formula & symmetry & theory & remark & alloy formation enthalpy from the P4/mmm parent compounds Ba$_2$TiSnO$_6$ and Sr$_2$TiSnO$_6$ [meV per atom] \\
\hline
BaO$_6$SnSrTi & Pmmm, no. 47 & MACE-MPA-0 (machine-learned potential) & doubtful: the cell and its end members may not have kept one structure & 2.776 \\